Simulation summary

We ran HSE06 on r²SCAN geometries on an O atom (bonded to 3 In and 1 Ga; 2.81 Å from the defect) at an O vacancy holding one H (charge +1; as H on metal; the missing O was bonded to 3 In and 1 Ga; nearest metals Ga at 1.9 Å, In at 2.2 Å, In at 2.4 Å, In at 2.6 Å and Ga at 3.6 Å) in amorphous InGaZnO4 (a-InGaZnO4) (remark: such values missed their lab check; a learned potential made the glass; the sign means little, as η is near 1) and found that its C_Q(¹⁷O) is -2.52 MHz.